We ran HSE06 on Sb on Si's site next to Te on Si's site in diamond cubic Si in Fd-3m (charge 0, spin 1/2, about C3v symmetry, nucleus: Te with 3 Si at 2.56 to 2.57 Å and 1 Sb at 3.25 Å, part of the defect, 2.56 Å from the atom with the most spin) (remark: the cell is far too small for this state; the isotropic part lacks core polarization; in a test radical the isotropic part was over 25% off the all-electron value) and found that its principal ¹²⁵Te hyperfine value (smallest in size) is -1936 MHz, its principal ¹²⁵Te hyperfine value (middle in size) is -1936 MHz and its principal ¹²⁵Te hyperfine value (largest in size) is -2079 MHz.